First-principles data

According to DFT (PBE), trigonal ZrWGe (P3m1, trigonal) has an incompressibility of 143 GPa.
According to PET-OMat-S (machine-learned potential), tetragonal ScFe5Sn2C2 (I4/mmm, tetragonal) (remark: not the ground state) has an incompressibility of 75 GPa.
According to PBE+D3(BJ), monoclinic ZrPtS2Se2 (P2/m, monoclinic) has an incompressibility of 39 GPa.
According to DFT (PBEsol), InBNAs (P3m1) has an incompressibility of 121 GPa.
According to DFT (PBEsol), cubic Al4AsN3 (P-43m, cubic) (remark: doubtful: the k-mesh, or the interpolation on it, may be too coarse) has an incompressibility of 114 GPa.
At the PET-OMat-S (machine-learned potential) level, trigonal AuCuIn2 (P-3m1, trigonal) shows an incompressibility of 68 GPa.
At the SevenNet-0 (machine-learned potential) level, monoclinic ScInN2 (C2, monoclinic) shows an incompressibility of 173 GPa.
According to PBE+D3(BJ), rhombohedral Ga2TeSe (R3m, rhombohedral) has an incompressibility of 29 GPa.
According to PET-OMat-S (machine-learned potential), monoclinic VMnAg5 (Cm, monoclinic) (remark: not the ground state) has an incompressibility of 86 GPa.
At the PET-OMat-S (machine-learned potential) level, tetragonal Eu2SeTe (P4/mmm, tetragonal) shows an incompressibility of 37 GPa.
At the DFT (PBEsol) level, Ti2N2O (I4/mmm) shows an incompressibility of 179 GPa.
At the rigid-ion Morse (force field) level, monoclinic Zr6TiGeO16 (C2, monoclinic) shows an incompressibility of 225 GPa.
At the MACE-MPA-0 (machine-learned potential) level, TiV2RuO6 (R3) shows an incompressibility of 216 GPa.
According to MACE-MPA-0 (machine-learned potential), orthorhombic IrPdSi2 (Pmn2_1, orthorhombic) has an incompressibility of 177 GPa.
According to rev-vdW-DF2, zinc-blende CuCl (F-43m) has an incompressibility of 55 GPa. Experimentally, it has a bulk modulus of 40 GPa (cubic ZnS type, mean cation polyhedral modulus, equals crystal's by symmetry).
According to GFN1-xTB (tight binding), trigonal In3Ga2AlN6 (P3m1, trigonal) has an incompressibility of 86 GPa.